First-principles data

[PET-OMAD-S (machine-learned potential)] intermetallic RhCuAl4 (I422, #97), under uniaxial strain of +1% in the [001] direction: V/N = 14.9 Å³/atom